{"formula": "CaScCu4", "sg": "F-43m", "xc": "r²SCAN", "nearest-neighbour Cu–Cu distance [angstrom]": 2.55, "NN Ca–Cu separation [angstrom]": 3.00, "NN Sc–Cu separation [angstrom]": 3.00}
{"formula": "CaNi3Zn2", "sg": "P6/mmm", "xc": "r²SCAN", "per-atom electron population of the occupied Ni(3d) states": 9.0, "occupied Ni 3d band centre relative to E_F [eV]": -1.57, "per-atom electron population of the occupied Zn(3d) states": 10, "occupied Zn 3d band centre relative to E_F [eV]": -7.40}
{"formula": "AgTiF5", "sg": "C2/c", "xc": "r2SCAN shifted to the HSE06 gap", "n (E ∥ c, λ = 589 nm)": 1.60, "RI at 589 nm (along b)": 1.76, "refractive index at 589 nm normal to the bc plane": 1.79}
{"formula": "Sc4AsPSe2", "sg": "P2/m", "xc": "r²SCAN", "bulk modulus B_0 [GPa]": 90}